Simulation summary

Task: estimate the LDA result for TaPO<sub>5</sub> (No. 129) (remark: doubtful: it includes the strain energy of another functional's geometry).
Answer: formation energy per atom -2.94 eV atom⁻¹

Task: estimate the rSCAN result for ScCu2 (P6/mmm) (remark: doubtful: it includes the strain energy of another functional's geometry).
Answer: formation energy per atom -0.20 eV atom⁻¹

Q: What does r2SCAN+rVV10 give for CoCN<sub>2</sub> (No. 166)?
A: The formation energy per atom is 0.17 eV atom⁻¹.

Task: estimate the PET-OMAD-S+D3(BJ) (machine-learned potential) result for K<sub>2</sub>TeBr<sub>4</sub>I<sub>2</sub> (No. 12).
Answer: formation energy per atom -1.23 eV atom⁻¹